DFT results

MnPd11 (Immm), (001)-layered antiferromagnetic order | DFT (PBEsol) | net magnetization 0.00 μ_B/atom